bare Mo(110), reaction Mo(PhEt)2 → C16H19Mo* + H* (by C-H scission; Mo(PhEt)2 = bis(ethylbenzene)molybdenum) at a full inhibitor layer of (dimethylamino)trimethylsilane (bound by SiMe3(NMe2) → SiC5H14N* + ½ H2; 2.0 per nm²), less one molecule per cell,, 1.54 nm² cell by rev-vdW-DF2//r2SCAN+rVV10 (remark: not checked against measurements; a structure isn't fully relaxed) → transition-state energy (relative to the separated reactants) -2.68 eV, shift of the transition-state energy by the inhibitor (inhibited less uninhibited surface, each at its best site) 0.41 eV, reaction energy (from the separated reactants to the adsorbed products) -3.06 eV
LaPd2Ge2 in I4/mmm, r2SCAN structure by r²SCAN → ballistic conductance per area (across the (001) plane) 0.727 ×10¹⁵ S/m², ballistic conductance per area (across the (100) plane) 0.519 ×10¹⁵ S/m², ballistic conductance per area (across the (110) plane) 0.517 ×10¹⁵ S/m², ballistic conductance per area (across the (101) plane) 0.578 ×10¹⁵ S/m², ballistic conductance per area (across the (111) plane) 0.546 ×10¹⁵ S/m²
F⁻-induced Si–Ge bond scission in the SiGe model cluster SiH2(GeH3)-GeH3 in water, 3 further explicit waters, etchant at 1 mol/L, associative path by PBE0-D3(BJ)/SMD//B3LYP-D4 (remark: this method missed its lab check) → Gibbs energy of the product complex relative to the separated reactants (25 °C) 6.7 kJ/mol
sinoite (disilicon dinitride oxide), potassium incorporated on the silicon sublattice by G0W0 from r2SCAN + r2SCAN relaxation energies (remark: the host's gap may be too narrow; the carriers probably lie mostly on the host's atoms; a doubtful quasiparticle; not converged with the cell's size; not checked against measurements) → transition level above valence band (+2/+1) 1.45 eV
Al(Me-amd)(CH3)2 adsorbed on Al/Sc-terminated Al3Sc(111), Me-amd: N,N'-dimethylacetamidinate by detailed balance with unit sticking on optB88-vdW//rev-vdW-DF2 (remark: the same calculation in rev-vdW-DF2 missed its lab check on binding energies) → log10 of the desorption rate constant in s⁻¹ (200 °C) 6.7, log10 of the desorption rate constant in s⁻¹ (300 °C) 9.2, log10 of the desorption rate constant in s⁻¹ (400 °C) 10.8
a-SiO2 with OH coverage of 4.1 nm⁻², Cl atom (bonded to Hf; accepting an H bond from O; one of 4 alike) of intact adsorbed HfCl4, coverage 0.69 per nm² by HSE06 ΔSCF on r2SCAN+rVV10 geometries (remark: not checked against measurements; one small patch, and a learned potential made the glass; the surface is metastable, as it has a lower form) → core-level Cl 2p3/2 binding-energy shift (relative to Cl bonded to Hf in gaseous HfCl4) -1.98 eV
polar orthorhombic ZrO2 doped with 12.5% Ce (cation-site basis), dopant-ordered by filling adjacent cation planes perpendicular to the Pca2_1 c axis in turn, stress-free, Zr28Ce4O64 cell, uniform polarization reversal with oxygen crossing the cation planes, through Pbcm by r²SCAN (remark: not checked against measurements) → switching barrier 143.4 meV per formula unit, energy of the reversed state relative to the start, with the dopants left in place -0.1 meV per formula unit, spontaneous polarization (half the charge switched along c) 72.7 μC/cm²
polar Pca2₁ phase of ZrO2 with 6.25 cat.% Ti, (001) film at +2% biaxial strain, one quasi-random Zr30Ti2O64 cell by LDA (remark: not checked against measurements) → mean static permittivity (at fixed strain) 28.9, static permittivity normal to the film (at fixed strain) 30.2, mean optical permittivity 5.61, static permittivity along the long axis a (at fixed strain) 23.7, static permittivity along b (at fixed strain) 32.7, static permittivity along the polar axis c (at fixed strain) 30.2
aqueous SiF3-CH(SiH3)2 + OH⁻ reaction (Si-C bond broken, SiC or SiCO cluster model), 3 further explicit waters, etchant at 1 mol/L, associative path by DLPNO-CCSD(T)/CBS//B3LYP-D4 plus ωB97M-V/SMD solvation (remark: this method missed its lab check) → Gibbs energy of the reactant complex relative to the separated reactants (25 °C) 35.5 kJ/mol, Gibbs energy of the first intermediate relative to the separated reactants (adduct, 25 °C) -58.6 kJ/mol, Gibbs energy of the second transition state relative to the separated reactants (Si-C breaks, 25 °C) 66.4 kJ/mol, Gibbs energy of the second intermediate relative to the separated reactants (with the bond broken and a new group on the center, 25 °C) 47.5 kJ/mol, Gibbs energy of the product complex relative to the separated reactants (25 °C) -142.7 kJ/mol
P42/nmc tetragonal ZrO2 containing 6.25% yttrium and 6.25% niobium on the metal sites, clamped to the polar phase's (001) plane at 0% biaxial strain, in its own lowest orientation, one quasi-random Zr28Y2Nb2O64 cell by r2SCAN+rVV10 → volume per cation site 34.02 Å³, mean in-plane stress (positive if tensile) 0.7 GPa
RuCpEt(CO)2 adsorbed on bare TiN(100), coverage 0.86 per nm², intact by vdW-DF2 → shortest bond from adsorbate C to surface Ti 2.15 Å
dissociation of adsorbed MoCl3 into adsorbed MoCl2 and Cl on Mo/Si-terminated tetragonal MoSi2(110) by r2SCAN+rVV10//rev-vdW-DF2 (remark: the same calculation in rev-vdW-DF2 missed its lab check; no saddle, and the path may rise further) → energy of the proposed path's top above the adsorbed reactant 0.05 eV
amorphous phase of In-Ga-Zn-O with 4:2:3 cation stoichiometry, O atom (neighbours In at 2.16 Å (which has 5 O), In at 2.17 Å (4 O), In at 2.25 Å (6 O), In at 2.33 Å (6 O); 2.86 Å from the defect) at an O vacancy (charge +1; the missing O was bonded to 3 In and 1 Zn; nearest metals Zn at 2.0 Å, In at 2.1 Å, In at 2.5 Å, In at 3.0 Å and Zn at 3.6 Å) by HSE06 on r2SCAN geometries (remark: a learned potential made the glass; it may ionize in a larger cell; this form is never the stable one in HSE06) → net s spin on the atom (in its PAW sphere) 0.012 electrons, net p spin on the atom (in its PAW sphere) 0.058 electrons
layered hexagonal (held flat) AlN with Zn on 12.5% of the cation sites and Si on 12.5% of the cation sites, stress-free, one quasi-random Al36Zn6Si6N48 cell by HSE06 on r2SCAN+rVV10 geometries (remark: not checked against measurements) → energy relative to the wurtzite phase 284.2 meV per formula unit
cobalt disilicide in Fm-3m, fluorite-type structure, under a constant hydrostatic pressure of 4 GPa, in tension along [100], other stresses relaxed, stress and strain counted from the hydrostatic state by GGA-PBEsol (remark: not checked against measurements; in r2SCAN an instability sets in before the peak) → ideal tensile strength (first peak of the true stress) 45.3 GPa, engineering tensile strain at the peak stress 57.5 %
(100) crystal plane of beta-phase ZrF4, as a surface, ligand transfer F* + BCl3 → Cl* + BFCl2, which hands Cl to a top Zr atom (originally bonded to 6 F; already with 2 Cl in place of as many F), 1.54 nm² cell by HSE06-D3(BJ)//r2SCAN+rVV10 (remark: not checked against measurements; includes a rearrangement after desorption; other bonds change too) → desorption energy of the gaseous product -0.74 eV
TiN/AlN/TiN stack in short circuit ((0001)-oriented wurtzite film, Ti-terminated (111) electrodes), 16 cation planes thick, rock-salt TiN strained to fit the film, abrupt single-domain model by RPBE on r2SCAN+rVV10 geometries (remark: the same calculation in r2SCAN+rVV10 missed its lab check; sensitive to spin; includes any change in the interface's bonding) → change in the electron barrier on polarization switching (pointing away from the electrode minus toward it) -0.33 eV
InGaZnO4 (amorphous, low density, 4.75 g/cm³), 24 Zn atoms, defect-free, quenched sample 6 by r2SCAN with semicore states (remark: such values missed their lab check; a learned potential made the glass) → mean size of the quadrupole coupling C_Q of ⁶⁷Zn (over all) 28.5 MHz, mean size of the quadrupole coupling C_Q of ⁶⁷Zn (over the 4 bonded to 3 O) 51.7 MHz, mean size of the quadrupole coupling C_Q of ⁶⁷Zn (over the 18 bonded to 4 O) 24.3 MHz
O-site C with added F close to the a-Al2O3/a-InGaZnO4 interface, 2.8 Å into the amorphous InGaZnO4 from interface 1 by HISS (remark: one site in one model; shallow levels aren't counted; includes a wider rearrangement of the stack) → stable charge with the Fermi level at the VBM of amorphous InGaZnO4 4 e, stable charge with the Fermi level at the CBM of amorphous InGaZnO4 3 e
C diffusion along the Σ5 (310)[001] symmetric tilt grain boundary in bcc Nb by r²SCAN (remark: this method missed its lab check) → activation energy including any defect formation (along [001]) 1.47 eV, activation energy including any defect formation (along [1-30]) 1.47 eV, activation energy in the easiest direction minus the bulk's 0.07 eV, activation energy in the easiest direction minus the bulk's, plus the segregation energy -1.00 eV
vacuum-separated HfO2 (110) slab containing 8 cation layers and constructed from the monoclinic structure (space group P21/c), at +3% biaxial strain, bare by r2SCAN+rVV10 (remark: not checked against measurements) → surface energy (mean of both faces, relative to the equally strained crystal) 1.79 J/m², energy relative to the bulk monoclinic (P21/c) phase without strain 628.8 meV per cation, energy of the equally strained crystal that it was cut from relative to the bulk monoclinic (P21/c) phase without strain 68.6 meV per cation, magnitude of the difference between its faces' vacuum levels 0.00 eV
an isolated pair of neutral S and Ru atoms, lowest electronic state found, spin-unrestricted by scalar-relativistic r2SCAN → expectation value of S² (0.25 Å apart) 2.18, expectation value of S² (0.3 Å apart) 2.46, expectation value of S² (0.35 Å apart) 2.03, expectation value of S² (0.4 Å apart) 2.03, expectation value of S² (0.45 Å apart) 2.03, expectation value of S² (0.5 Å apart) 2.01
the reactant complex of the gas-phase protolysis RhCl3 + CH3OH → Rh(CH3O)Cl2 + HCl, singlet by ωB97X-D3(BJ) → H-Cl distance (bond that the reaction forms) 2.45 Å, H-Cl Mayer bond order (bond that the reaction forms) 0.05
wurtzite AlN with 8.33% Be and 8.33% Sn on the cation sublattice, stress-free, one quasi-random Al40Be4Sn4N48 cell by r2SCAN+rVV10 → effective coordination number of Al 4.0, mean bond length of Al 1.890 Å, effective coordination number of Be 4.0, mean bond length of Be 1.836 Å, effective coordination number of Sn 4.0, mean bond length of Sn 2.032 Å
NH* + O* → OH* + N* on an Si-terminated TaSi2(10-12) slab by harmonic transition-state theory on optB88-vdW//rev-vdW-DF2 (remark: the same calculation in rev-vdW-DF2 missed its lab check on barriers; the surface itself rearranges) → log10 of the forward rate constant in s⁻¹ (200 °C, per site at unit coverages) 0.2, log10 of the forward rate constant in s⁻¹ (300 °C, per site at unit coverages) 2.4, log10 of the forward rate constant in s⁻¹ (400 °C, per site at unit coverages) 4.0, log10 of the backward rate constant in s⁻¹ (300 °C, per site at unit coverages) 11.2
restructured pre-fluorinated m-ZrO2(-111) carrying F, after O-to-F exchange of 3.0 O nm⁻² at 2 F per O removed, reaction O(surface) + 2 HF(g) → 2 F(surface) + H2O(g), 1.33 nm² cell by rev-vdW-DF2//r2SCAN+rVV10 (remark: not checked against measurements; a rebuilt layer, which a real surface needn't reach) → mean reaction energy (from zero up to this coverage) -1.13 eV, mean reaction energy (from 2.3 per nm² up to this coverage) -0.84 eV
an O vacancy near the interface of amorphous HfO2 on amorphous InGa3Zn2O8, 0.7 Å into the amorphous InGa3Zn2O8 from interface 1, at a site bonded to 1 Ga + 1 Hf + 1 Zn by HISS (remark: one site in one model; a metastable level in HSE06; the glass itself may hold the carrier; includes a wider rearrangement of the stack; not converged with the cell's size; the same calculation in HSE06 missed its lab check) → transition level above valence band of amorphous InGa3Zn2O8 (+1/0) 2.91 eV
activated complex through which SiH2Cl2 oxidatively adds to W(CO)5 in the gas phase to yield WH(SiHCl2)(CO)5, singlet path by ωB97X-D3(BJ) → magnitude of the imaginary frequency 181 cm-1, total Hirshfeld charge on the first reactant's atoms -0.13 e
the first intermediate in the aqueous cleavage of the Si-Si bond of SiF-Si at a corner of a ten-atom cage cut from silicon and capped with H, as on a (111) face (a cluster model of silicon) by HF, 3 further explicit waters, etchant at 1 mol/L, associative path; at this point: adduct by B3LYP-D4/C-PCM → Si-Si distance (bond to the leaving group) 2.474 Å
aqueous-phase H3PO4 attack on a GeH(GeH3)2–H cluster representing germanium with cleavage of the Ge–H bond, 3 further explicit waters, etchant at 1 mol/L, direct path with no adduct by r2SCAN-D4/SMD//B3LYP-D4 (remark: this method missed its lab check) → Gibbs energy of the reactant complex relative to the separated reactants (25 °C) 30.6 kJ/mol, Gibbs energy of the transition state relative to the separated reactants (Ge-O forms, Ge-H breaks and 3 H transfers, 25 °C) 137.1 kJ/mol, Gibbs energy of the product complex relative to the separated reactants (25 °C) 13.3 kJ/mol
amorphous In-Ga-Zn oxide (In:Ga:Zn = 2:1:2), O atom (bonded to 2 In and 2 Zn; 3.51 Å from the defect) at an O vacancy holding one H (charge +1; as H on metal; the missing O was bonded to 2 In and 2 Zn; nearest metals Zn at 1.8 Å, Zn at 1.9 Å, In at 2.2 Å, In at 2.6 Å and Ga at 3.4 Å) by r²SCAN (remark: not checked against measurements; a learned potential made the glass; without the cell's charged background, about 0.2 eV higher per unit of positive charge; with the core hole its sign may differ) → initial-state O 1s binding-energy shift (relative to its element's mean in the defect-free film) 0.05 eV, initial-state O 1s binding-energy shift (relative to the same atom without the defect) -0.10 eV
the reaction Rh(cod)(Cp)* → Rh(cod)* + (Cp)* on Rh(111) precovered with 5.1 H per nm², 1.57 nm² cell, cod: 1,5-cyclooctadiene by optB88-vdW//rev-vdW-DF2 (remark: the same calculation in rev-vdW-DF2 missed its lab check on clean surfaces' barriers; the path may rise further; any barrier to entering the layer is left out; only an estimate, as no saddle converged) → energy of the transition state relative to the gas-phase reactant -0.97 eV